Calculated properties

| Compound | Case | Method | Remark | In 1s binding energy shift in the initial-state approximation, relative to the In mean in the pristine film [eV] | Initial-state ΔBE(In 1s) vs. the same atom without the defect [eV] |
|---|---|---|---|---|---|
| amorphous InGaZnO4 | In atom (with a share of the trapped electrons; neighbours O at 2.15, 2.17, 2.27 and 2.35 Å; nearest metal Zn at 2.69 Å; 3.96 Å from the defect) at interstitial H (charge -1; as a hydroxyl; nearest metals Ga at 2.3 Å, Ga at 2.4 Å, Ga at 2.7 Å, Zn at 2.7 Å and Zn at 2.7 Å) | r2SCAN meta-GGA | not checked against measurements; a learned potential made the glass; the structure isn't a minimum in HSE06; it may ionize in a larger cell; metals trap two of the electrons, and in HSE06 such forms are almost never as stable as charge +1; includes a lasting rearrangement of the glass; without the cell's charged background, about 0.2 eV higher per unit of positive charge; with the core hole its sign may differ | 0.31 | -0.04 |